Crystal; Case; Functional; Result
entrance-channel complex of the gas-phase WF6 + SiCl3 → WF5 + SiCl3F abstraction; doublet; ωB97X-D3(BJ); "S − S(separated reactants) at 298 K and 1 bar -120.4 J/(mol K); Hirshfeld group charge Q of the atoms originating from the first reactant 0.00 e; net spin population on the first reactant fragment 0.01"
the reactant complex of the gas-phase abstraction Rh(cod)Cp + OH → Rh(cyclo[CH2CH2CHCHCH2CHCHCH])Cp + H2O; "doublet; cod: 1,5-cyclooctadiene"; ωB97X-D3(BJ); "S − S(separated reactants) at 298 K and 1 bar -139.4 J/(mol K); bond length d_Rh–O of the additional bond between the two reacting species 2.25 angstrom; Mayer bond order (MBO) of the additional Rh–O bond linking the reactants 0.66; Hirshfeld group charge Q of the atoms originating from the first reactant 0.37 e; net spin population on the first reactant fragment 0.73"
the reactant complex of the gas-phase reaction HfI4 + SiH3NHSiH3 → Hf(N(SiH3)2)I3 + HI; "singlet; second reactant: a molecular model of an imide bridge; surface modeled: silicon nitride"; ωB97X-D3(BJ); "S − S(separated reactants) at 298 K and 1 bar -192.4 J/(mol K); bond length d_Hf–Si of the additional bond between the two reacting species 2.95 angstrom; Mayer bond order (MBO) of the additional Hf–Si bond linking the reactants 0.22; bond length d_Hf–H of the additional bond between the two reacting species 2.32 angstrom; Mayer bond order (MBO) of the additional Hf–H bond linking the reactants 0.18; Hirshfeld group charge Q of the atoms originating from the first reactant -0.17 e"
gas-phase encounter complex of WCl5 and C6H5OH leading to W(OC6H5)Cl4 and HCl; "doublet; second reactant: a molecular model of a phenolic hydroxyl; surface modeled: an oxidised carbon mask, or a resist"; ωB97X-D3(BJ); "S − S(separated reactants) at 298 K and 1 bar -155.9 J/(mol K); Hirshfeld group charge Q of the atoms originating from the first reactant -0.22 e; net spin population on the first reactant fragment 1.00"
the reactant complex of the gas-phase abstraction Ru(cymene)(tmm) + H → Ru(cyclo[C(C(CH3)2)CHCHC(CH3)CHCH])(tmm) + H2; "doublet; cymene: p-cymene, tmm: trimethylenemethane"; ωB97X-D3(BJ); "S − S(separated reactants) at 298 K and 1 bar -66.6 J/(mol K); Hirshfeld group charge Q of the atoms originating from the first reactant -0.02 e; net spin population on the first reactant fragment 0.04"
reactant complex of the gas-phase reaction HN(CH3)2 + Si(OH)(OSiH3)3 → H2O + Si(OSiH3)3(N(CH3)2); "singlet; second reactant: a molecular model of a lone silanol; surface modeled: silica"; ωB97X-D3(BJ); "S − S(separated reactants) at 298 K and 1 bar -186.9 J/(mol K); Hirshfeld group charge Q of the atoms originating from the first reactant 0.09 e"
reactant complex of the gas-phase abstraction Mo(N(CH3)2)4 + OH → Mo(CH3NCH2)(N(CH3)2)3 + H2O; doublet; ωB97X-D3(BJ); "S − S(separated reactants) at 298 K and 1 bar -144.8 J/(mol K); bond length d_Mo–O of the additional bond between the two reacting species 2.00 angstrom; Mayer bond order (MBO) of the additional Mo–O bond linking the reactants 1.02; Hirshfeld group charge Q of the atoms originating from the first reactant 0.27 e; net spin population on the first reactant fragment 0.93"
intermediate of the gas-phase oxidative addition Ru(acac)2(CO) + SiH4 → RuH(SiH3)(acac)2(CO); "singlet, with both the old and the new bonds; acac: acetylacetonate"; ωB97X-D3(BJ); "S − S(separated reactants) at 298 K and 1 bar -144.5 J/(mol K); Hirshfeld group charge Q of the atoms originating from the first reactant 0.01 e"
reactant complex of the gas-phase oxidative addition Ru(PhEt) + CH3CH2I → Ru(C2H5)(PhEt)I; "triplet; PhEt: ethylbenzene"; ωB97X-D3(BJ) (ωB97X-V for some structures); S − S(separated reactants) at 298 K and 1 bar -153.9 J/(mol K)
complex formed between Mo(CO)5 and Si(OH)2(OSiH3)2 prior to their gas-phase reaction to MoH(OSi(OH)(OSiH3)2)(CO)5; "singlet; second reactant: a molecular model of a geminal silanol; surface modeled: silica"; ωB97X-D3(BJ); "S − S(separated reactants) at 298 K and 1 bar -195.5 J/(mol K); Hirshfeld group charge Q of the atoms originating from the first reactant -0.11 e"
product complex of the gas-phase protolysis Ni(CH2CHCH2)Cp + HI → NiCpI + CH3CHCH2; singlet; ωB97X-D3(BJ); "S − S(separated reactants) at 298 K and 1 bar -139.4 J/(mol K); Hirshfeld group charge Q of the atoms originating from the first reactant 0.22 e"
reactant-side complex (gas-phase oxidative addition, Mo(CO)5 + HI → MoHI(CO)5); singlet; ωB97X-D3(BJ); "S − S(separated reactants) at 298 K and 1 bar -125.0 J/(mol K); Hirshfeld group charge Q of the atoms originating from the first reactant -0.21 e"
the product complex of the gas-phase ligand exchange PtF6 + AlH(CH3)2 → PtHF5 + Al(CH3)2F; triplet; ωB97X-D3(BJ); "S − S(separated reactants) at 298 K and 1 bar -123.5 J/(mol K); F–Al bond length for the shorter additional bond between the two reactants 1.84 angstrom; F–Al Mayer bond order (shorter extra bond linking the reactants) 0.59; F–Al bond length for the longer additional bond between the two reactants 1.88 angstrom; Mayer BO (F-Al, longer additional reactant–reactant bond) 0.54; Hirshfeld group charge Q of the atoms originating from the first reactant -0.51 e"
reactant complex of the gas-phase abstraction Al(CH3CH(CH3)O)(CH3)2 + CH3 → Al(CH3CH(CH3)O)(CH2)(CH3) + CH4; doublet; ωB97X-D3(BJ); "S − S(separated reactants) at 298 K and 1 bar -135.3 J/(mol K); bond length d_Al–C of the additional bond between the two reacting species 2.47 angstrom; Mayer bond order (MBO) of the additional Al–C bond linking the reactants 0.37; Hirshfeld group charge Q of the atoms originating from the first reactant -0.16 e; net spin population on the first reactant fragment 0.19"
intermediate in the gas-phase exchange of ligands between Ga(CH3)3 and AlI3 to give Ga(CH3)2I and Al(CH3)I2; singlet, with both the old and the new bonds; ωB97X-D3(BJ); "S − S(separated reactants) at 298 K and 1 bar -179.2 J/(mol K); bond length d_Ga–Al of the additional bond between the two reacting species 2.85 angstrom; Mayer bond order (MBO) of the additional Ga–Al bond linking the reactants 0.14; Hirshfeld group charge Q of the atoms originating from the first reactant 0.12 e"
the reactant complex of the gas-phase ligand exchange SiH3N(CH3)2 + Al(CH3)2Cl → SiH2ClN(CH3)2 + AlH(CH3)2; singlet; ωB97X-D3(BJ); "S − S(separated reactants) at 298 K and 1 bar -201.0 J/(mol K); bond length d_N–Al of the additional bond between the two reacting species 2.04 angstrom; Mayer bond order (MBO) of the additional N–Al bond linking the reactants 0.49; Hirshfeld group charge Q of the atoms originating from the first reactant 0.29 e"